DFT results

Within HSE06-D3(BJ)//r2SCAN+rVV10, the reaction SiH3(g) + Cl* → SiH3Cl(g) (abstraction by a radical) at a surface Si atom that is rebonded to a step on chlorine-passivated silicon (001) 2×1 surface having SB steps with rebonded edge atoms (in-plane supercell area 4.73 nm²) (remark: r2SCAN+rVV10 missed its lab check on barriers; a barrierless path may exist) is found to have an overall reaction barrier, maximum energy rise from any state to a subsequent state, including product desorption of 0.49 eV.